Computed values

DFT (r2SCAN) gives the rearranged defect that replaces one Al with N in LiAl (lithium aluminide) in #227 a distance from the N defect atom to the nearest Al site of the perfect lattice of 1.56 angstrom.